Computed values

compound  symmetry  case  method  remark  result
SnBi$_{3}$  Pmm2  -  HSE06  -  enthalpy of formation 0.08 eV per atom
Ni$_{3}$PtAl$_{4}$  Pmmm  -  PBEsol  -  average volume per atom 12.5 Å3/atom
ScZr3O  Pm-3m  -  SOGGA11  -  average volume per atom 18.8 Å3/atom
KRhS$_{2}$  P$\bar{3}$m1  -  PBEsol  -  calculated minimum vertical band gap 1.217 eV
HfTiAu2  P4mm  -2.25% biaxial strain in the (001) plane, other dimensions held  PBEsol  -  lowest q = 0 optical phonon frequency ν$_{opt}$ (minus sign if imaginary) 111.4 cm^-1
CsRbPdH$_{4}$  P$\bar{4}$n2  -  MACE-MPA-0 (machine-learned potential)  -  transverse elastic wave velocity in the polycrystal 1.275 km s⁻¹; Debye temperature from elastic constants 149.5 K
WNbS2Se2  P-6m2  -  HSE06+D3(BJ)  -  calculated E$_{g}$ 0.00 eV
In$_{2}$AlBAs$_{4}$  Amm2  at 2 GPa  r2SCAN  -  distance from B to its farthest first-shell neighbor 2.294 Å; volumetric change -2.630 %
CaFe$_{2}$Al$_{3}$  P4/mmm  on the lattice of CaRu2Al3  HSE06  -  net magnetization 0.85 Bohr magnetons per atom
Mg$_{6}$AuZn  I4/mmm  -  PET-OMat-S (machine-learned potential)  -  enthalpy of formation -0.18 eV per atom
BaSr$_{3}$C$_{8}$  C2  -  GW (G₀W₀@r²SCAN)  -  calculated E$_{g}$ 4.42 eV
PbRuTeO$_{6}$  P312  -2% biaxial strain in the (0001) plane  LAK  -  net magnetization 0.22 Bohr magnetons per atom
BaY3Pd  Pm-3m  -  PBEsol  -  lowest q = 0 optical phonon frequency ν$_{opt}$ (minus sign if imaginary) 17.61 cm^-1
Ca$_{5}$Se$_{4}$Te  I4/m  -3% biaxial strain in the (001) plane  PBEsol  -  total (electronic + ionic) dielectric constant 12.2
Sc2Ag2AlIn  Pm  -  optB88-vdW  doubtful: it includes the strain energy of another functional's geometry  energy relative to the composition-weighted average of ScAgIn and ScAgAl in their P$\bar{6}$m2 forms 13.17 meV atom⁻¹
magnesium metavanadate  C2/m  -3.6% uniaxial strain along [100]  PBEsol+DMFT  doubtful: a label or description may not fit the structure that was computed  calculated E$_{g}$ 3.47 eV